## amorphous La$_{0.5}$Si$_{0.5}$O$_{1.27}$N$_{0.32}$/GaN gate stack
dielectric-dependent PBE0 results
remark: a learned potential made the glass
computed insulator gap: 5.53 eV

## wurtz-kesterite Ag$_{2}$ZnSiS$_{4}$ (010)/monoclinic BiVO$_{4}$ (11$\bar{1}$) interface
r2SCAN+rVV10 results
work of separation: 0.504 J/m²
shortest distance across: 1.97 Å
interface dipole: 1.12 eV

## cubic Na$_{2}$S (111)/cubic GaAs (111)A interface, fit 2
r2SCAN+rVV10 results
work of separation: 0.496 J/m²
shortest distance across: 2.69 Å
interface dipole: -2.25 eV

## R32 Ni3S2(10-11) on I41/a BaWO4(001)
r2SCAN+rVV10 results
remark: this method failed a lab check: work of separation
work of separation: 0.792 J/m²